First-principles data

| Formula | Space group | Functional | Remark | Harmonic mean of the directional hole effective masses [m_0] |
|---|---|---|---|---|
| SrBa<sub>2</sub>O<sub>3</sub> | Immm | DFT-PBEsol | doubtful | 0.922 |